Formula  Space group  System  Theory  Remark  Result
the reaction 1/2 [IrCl3]2(g) + 3/14 Si3H8(g) → Ir(s) + 9/14 SiHCl3(g) + 15/14 HCl(g)  -  -  optB88-vdW//rev-vdW-DF2  this method missed its lab check, putting depositions too far uphill  electronic contribution to the reaction energy -3.33 eV; free energy of reaction, ΔG_r, at 200 °C and a partial pressure of 1 bar for each gas -3.91 eV; free energy of reaction, ΔG_r, at 300 °C and a partial pressure of 1 bar for each gas -4.02 eV; free energy of reaction, ΔG_r, at 400 °C and a partial pressure of 1 bar for each gas -4.13 eV
dissociative electron attachment to gas-phase Fe(CO)₂(NO) producing Fe(CO)(NO)⁻ and CO  -  -  r2SCAN-D4//ωB97X-D3(BJ)  not checked against measurements  thermodynamic threshold (T = 0 K) 0.69 eV
germanium (Ge)  -  carbon at a substitutional site complexed with a hydrogen interstitial defect (C_Ge–Hᵢ), total magnetization (μB): 1 for q = 0, 0 for q = -1, metastable minimum for q = -1  HSE06 + one-dimensional multiphonon theory  such values missed their lab check badly, and real capture can be far faster  direct nonradiative multiphonon electron capture cross section at T = 300 K, initial charge state 0 4.9e-14 cm²; direct nonradiative multiphonon electron capture cross section at T = 150 K, initial charge state 0 9.6e-14 cm²; direct nonradiative multiphonon electron capture cross section at T = 450 K, initial charge state 0 3.3e-14 cm²; nonradiative electron capture coefficient at 300 K, direct multiphonon emission, for a center initially in charge state 0 1.2e-06 cm³/s; E_σ for electron capture near 300 K, initial charge state q = 0 -0.03 eV
an isolated pair of neutral H and O atoms  -  lowest electronic state found, relative to the separate atoms  scalar-relativistic Hartree-Fock  not checked against measurements  interatomic potential at 0.25 Å 148.7 eV; interatomic potential at 0.3 Å 97.71 eV; interatomic potential at 0.35 Å 64.73 eV; interatomic potential at 0.4 Å 42.82 eV; interatomic potential at 0.45 Å 27.99 eV; interatomic potential at 0.5 Å 17.84 eV
oxygen-vacancy–nitrogen complex near the interface of an amorphous Al₂O₃ film on amorphous InGaZnO₄  -  in the amorphous InGaZnO₄, 6.4 Å away from interface 1  TASK  one site in one model; shallow levels aren't counted; the passivant doesn't stay bonded at the defect; includes a wider rearrangement of the stack  preferred charge state for a Fermi level at the valence band top of amorphous InGaZnO₄ 4 e; q(E_F = E_CBM), a-InGaZnO₄ -1 e
bare Ru(0001) surface  -  ordered monolayer of the carboxylic acid C3H6O2 (R-COOH → RCOO* + ½ H2, R = ethyl)  optB88-vdW on rev-vdW-DF2 geometries  this kind of calculation missed its lab check  SAM packing density with the lowest energy per adsorbate (3.97 vs 4.54 vs 5.29) 4.54 molecules/nm²
isolated neutral Si–Nb diatomic system  -  lowest electronic state found, unrestricted calculation  scalar-relativistic r2SCAN  -  spin-squared expectation value ⟨S²⟩ at 0.5 Å 0.76; spin-squared expectation value ⟨S²⟩ at 0.6 Å 0.76; spin-squared expectation value ⟨S²⟩ at 0.7 Å 0.76; spin-squared expectation value ⟨S²⟩ at 0.8 Å 0.76; spin-squared expectation value ⟨S²⟩ at 0.9 Å 0.75; spin-squared expectation value ⟨S²⟩ at 1 Å 0.76
[Fe(C₃H₄N₂)(H₂O)₅]²⁺(aq)  -  octahedral, quintet, ligand bound by 1 ring N, protonated at ring N; ligand, in any protonation state: imidazole  B3LYP-D4/C-PCM with 12 explicit outer waters  -  avg. d(Fe–N_ring) 2.124 Å; mean Fe–O(aqua) distance 2.186 Å; number of solute–outer water hydrogen bonds with the solute as donor 10; no. of H-bonds accepted from outer H₂O 1
bare W(100)  -  one impact of a neutral 8 eV He atom, incident along the normal, on a line that passes 0.19 Å from W 1.5 Å below the top and 0.21 Å from W 4.7 Å below the top, slab at 0 K, at the moment of the greatest force on the projectile  RPBE on r2SCAN geometries  not checked against measurements; one trajectory, not a mean  potential energy V (zero for the slab at rest with the projectile far away) 7.71 eV
wurtzite GaN  P63mc  Ge on Ga's site  hybrid DFT (HSE06)  -  minimum Ge–N interatomic distance in charge state +1 1.88 Å; distance of the Ge atom from the lattice site, charge +1 0.00 Å
amorphous In-Ga-Zn-O (In:Ga:Zn = 3:1:2)  -  O atom (bonded to 1 In, 1 Ga and 2 Zn; 2.62 Å from the defect) at interstitial H (charge -1; as H on metal; nearest metals Zn at 1.7 Å, Ga at 1.8 Å, In at 2.6 Å, Ga at 3.2 Å and Zn at 3.2 Å)  HSE06 on r2SCAN geometries  such values missed their lab check; a learned potential made the glass; usually not the lowest form at this charge  NQCC C_Q for ¹⁷O 2.89 MHz
aluminium arsenide (AlAs)  -  copper interstitial defect (Cuᵢ), charge state +1  DFT-PBEsol  -  on-site IFC of Cu (isotropic) 2.4 eV/Å²
peroxide defect formed by hole self-trapping (charge state +2) in low-density a-InGaZnO₄ (4.75 g/cm³)  -  -  HISS  a learned potential made the glass; not checked against measurements, and a related check on crystals missed  standard deviation of the transition level ε(+2/0) over sites at the valence band maximum 0.14 eV; standard deviation among valence-band-edge sites of the +2/0 charge-state transition level referenced to the valence band maximum 0.23 eV
SiO₂(101) (α-cristobalite, single SiOH: 4.9 nm⁻²)  -  C atom (in C8H18MoN2; bonded to 3 H and C; one of 6 alike) of the adsorbed product of the step O-Mo(NtBu)2(NMe2)* + H → O-Mo(NtBu)2* + HNMe2 (earlier: Mo(NtBu)2(NMe2)2 binds at O-H and loses NMe2 as HNMe2), adsorbed at an areal density of 0.61/nm²  HSE06 ΔSCF on r2SCAN+rVV10 geometries  its lab check passed, but had no case like this; the product may have lower forms  C 1s XPS binding energy referred to the vacuum level of the surface before adsorption and calibrated to a single measured peak 290.07 eV
carbon substituting for silicon at the Σ5 (210)[001] symmetric tilt grain boundary in fluorite NiSi₂  -  1 solute atom per 1.30 nm²  DFT-PBEsol  not checked against measurements; the cut leaves faces that lie above the crystal's plain ones  Δ(2γ_int) per solute atom in the Rice-Wang model, solute at its most stable site on either fracture surface (negative = embrittling) -0.03 eV
bare Mo(110)  -  reaction benzotriazole → C6H4N3* + H* (by C-H scission), 1.12 nm² cell  r2SCAN+rVV10  -  q_Bader of the reacting Mo atom at the transition state 0.27 e; q_Bader of the reacting C atom at the transition state -0.37 e; q_Bader of the reacting H atom at the transition state -0.12 e